Compound; Theory; Remark; ETS − EIS, with the adsorbed reactant as initial state [eV]
bond scission of adsorbed CH3N that gives CH2N* and H* on molybdenum (111); RPBE//rev-vdW-DF2; -; 0.52
formation of MoO(OH)Cl* and Cl* from MoO(OH)Cl2* on the Mo/N-terminated β-Mo2N(001) slab; r2SCAN+rVV10//rev-vdW-DF2; the same calculation in rev-vdW-DF2 missed its lab check; 0.52
transfer of CH2CHCH from adsorbed Ir(CH2CHCH) to the Ir(111) surface, leaving an Ir adatom; optB88-vdW//rev-vdW-DF2; "the same calculation in rev-vdW-DF2 missed its lab check; the saddle has no imaginary mode on a rigid slab"; 0.88
bond scission of adsorbed CH2CHC(O)CHCCHC that gives CHCHC(O)CHCCHC* and H* on ruthenium (0001); rev-vdW-DF2; this method missed its lab check; 0.38